First-principles data

- Ru(CH2CHCHCH2)(PhEt) adsorbed on Ru(10-15) precovered with 5.9 CO per nm², 1.69 nm² cell, PhEt: ethylbenzene: rev-vdW-DF2 (remark: an adsorbed state may be short-lived) Bader charge on the adsorbate (net) -0.17 e, change in work function due to adsorption -1.24 eV, upper end of the adsorbate's harmonic vibrational spectrum 3164 1/cm
- reaction Ni(acac)* → Ni* + acac* on Al-terminated Ni2Al3(10-11), acac: acetylacetonate: rev-vdW-DF2 (remark: this method missed its lab check; the barrier may be too low, as DFT didn't follow the whole path; the barrier may be far too high, as the path may not begin at the reactant's lowest pose; an earlier saddle may be higher) activation energy from the adsorbed reactant 0.95 eV
- α-cristobalite SiO2(101) with 4.9 single silanols per nm², band of the O-H stretch of OH bonded to Y (one mode per cell) at the reacting site before the step Y-O-H* + HfCl4 → Y-O-HfCl3* + HCl (earlier: YCp3 binds at O-H and loses Cp as CpH, then H2O replaces the grafted group's Cp with OH, releasing CpH (twice)), 1.6 nm² cell: r²SCAN+rVV10 (remark: such values missed their lab check in r2SCAN+rVV10; one OH had gained or lost an atom beforehand, which the equation doesn't show; noisy force constants) harmonic vibrational wavenumber ν̃ 3922 1/cm, anharmonic wavenumber estimated from a Morse potential 3736 1/cm, harmonic band position after H → D exchange 2858 1/cm
- V2N (P-31m), dissolved Rh, rich limits set by the pure elements or spontaneous vacancies, ignoring other compounds: RPBE on r²SCAN geometries (remark: the same calculation in r2SCAN missed its lab check) activation energy for V-vacancy-mediated diffusion at equilibrium under V-rich conditions, referenced to the most stable site 4.66 eV, equilibrium activation energy Q for diffusion via V vacancies in the N-rich limit, measured from its lowest-energy site 3.39 eV
- uncovered (111) face of copper, surface Cu atom (bonded to 9 Cu, and to Ge of the adsorbate; level with the adsorbate-free surface's top heavy atom) beside the adsorbed product of the step GeH4 → GeH3* + H*, coverage 1.14 per nm²: r²SCAN on r²SCAN+rVV10 geometries (remark: the product may have lower forms) net Bader charge of the copper atom in the ground state -0.04 e, atoms-in-molecules (AIM) charge on Cu with the core vacancy present and its charge counted 0.47 e
- wurtzite GaN (P63mc, #186), V_Ga-O_N complex, net spin 1 μB at charge +1 and 2 μB at charge 0: DD-r²SCAN (remark: the spin is unsure; may be a broken-symmetry spin state; the carrier's state changes on the way, so the curve is extrapolated; the carrier changes its orbital on the way; from an extrapolated curve; such barriers missed their lab check, and real ones can be far lower) classical activation energy for electron capture at charge +1, from the CC diagram 1.87 eV
- F diffusion along the Σ5 twist grain boundary on the (001) plane of fcc Ir: RPBE (remark: the same calculation in r2SCAN missed its lab check) E_segr vs the solute in its ground-state site in bulk Ir (<0 = bound) -1.46 eV
- Pb interstitial in hydrogenated amorphous silicon nitride (a-SiN:H, 20 at.% H), mean over cells' lowest sites: r²SCAN+rVV10 on r²SCAN geometries (remark: not checked against measurements; the glass is a bond-switching model; the guest binds to a flaw of the glass in some cells; inside a band) (4+/2+) level relative to the valence band maximum -0.35 eV
- SiC (F-43m, #216), nitrogen replacing silicon at the carbon core of the Lomer edge dislocation, Burgers vector 1/2⟨110⟩, line along ⟨110⟩, glide plane (001), core structure: 5/7 ring, one defect per 12.3 Å of line: HSE06 on r²SCAN geometries (remark: the same calculation in r2SCAN missed its lab check in Si; the crystal between the cell's cores is strongly sheared) defect–dislocation interaction energy, attraction counted as positive, Fermi energy 0.34 eV above the valence band edge 2.51 eV, defect–dislocation interaction energy, attraction counted as positive, Fermi energy 2.18 eV above the valence band edge 2.62 eV
- bare Al(111), N atom (bonded to 2 C and Hf, and to Al of the surface) of intact adsorbed HfCp(NMe2)3, coverage 0.91 per nm²: r²SCAN on r²SCAN+rVV10 geometries (remark: the hole is probably overscreened in this small cell) atoms-in-molecules (AIM) charge on N with the core vacancy present and its charge counted -1.29 e, screening electrons gained by the adsorbate with the core hole (Bader count, which overstates charge transfer) 0.42
- AlN(10-10), with one NH2 on each top Al and one H on each top N, band of the wag of NH2 bonded to Al (the lower in wavenumber of 2 such; 2 modes per cell) at the reacting site before the step N-H* + N-Hf(NH2)3* → (N)2Hf(NH2)2* + NH3 (earlier: HfCl4 binds at N-H and loses Cl as HCl, then NH3 replaces the grafted group's Cl with NH2, releasing HCl (three times)), 0.9 nm² cell: rev-vdW-DF2 (remark: not checked against measurements) infrared intensity I_⊥ (per cell, field perpendicular to the surface plane) 3.7 km/mol
- ethyl alcohol adsorbed on an uncovered nickel (100) surface, coverage 1.04 per nm², intact: vdW-DF2 (remark: the same calculation in r2SCAN+rVV10 missed its lab check) electronic adsorption energy ΔE_ads, exothermic negative -0.55 eV
- clean Si0.5Ge0.5(001)-2×1, band of the wag of BH2 bonded to Si (one mode per cell) at the reacting site after the step BH3(g) → BH2* + H* (at the two atoms of one dimer (bare Si and bare Si)), 2.5 nm² cell: r²SCAN+rVV10 (remark: not checked against measurements; the product may have lower forms) infrared intensity I_⊥ (per cell, field perpendicular to the surface plane) 5.4 km/mol
- β-Si3N4(0001) with 6.0 NH2 and 6.0 NH per nm², band of the Si-N stretch of NH2 bonded to Si (mixed with the motion of the slab's own bonds; the lower in wavenumber of 2 such; one mode per cell) at the reacting site after the step N-H* + Hf(NEtMe)4 → N-Hf(NEtMe)3* + HNEtMe, 1.5 nm² cell: r²SCAN+rVV10 (remark: not checked against measurements; the product may have lower forms; less sure, as it couples to atoms that were held) infrared intensity I_⊥ (per cell, field perpendicular to the surface plane) 18 km/mol
- gas-phase ligand exchange Ta((CH3)3CN)(N(CH3)2)3 + SiH2Cl2 → Ta((CH3)3CN)(N(CH3)2)2Cl + SiH2ClN(CH3)2: transition-state theory with Eckart tunneling on ωB97M-V//ωB97X-D3(BJ) (remark: not checked against measurements; overstated, as the saddle lies below the reactants) decadic logarithm of the fraction of reactive collisions in the infinite-pressure limit at 100 °C -6.7, decadic logarithm of the fraction of reactive collisions in the infinite-pressure limit at 200 °C -6.8, decadic logarithm of the fraction of reactive collisions in the infinite-pressure limit at 300 °C -6.9, decadic logarithm of the fraction of reactive collisions in the infinite-pressure limit at 400 °C -6.9
- gaseous MoSF4, name: tetrafluorosulfidomolybdenum: G0W0@ωB97X-D3(BJ)//ωB97X-D3(BJ) (remark: not checked against measurements) E_B of occupied level 13 (numbered from the HOMO, degenerate levels grouped) 36.9 eV